With rev-vdW-DF2, we obtain for the band of the skeletal bend at C bonded to three C and Ru (the 3rd highest in wavenumber of 4 such; 2 modes per cell) at the reacting site after the step O-H* + Ru(EtCp)(dmpd) → O-Ru(dmpd)* + EtCpH (dmpd = 2,4-dimethylpentadienyl) on α-cristobalite SiO2(101) with 4.9 single silanols per nm² (1.6 nm² cell) (remark: not checked against measurements; the product may have lower forms) an infrared intensity I_⊥ (per cell, field perpendicular to the surface plane) of 11 km/mol.